Computed values

According to optPBE-vdW, the (110) surface of CaScSe2 (P4/mmm) (8.4 Å film) has a density of states within about 0.2 eV of the Fermi level of 0.381 states/eV per atom.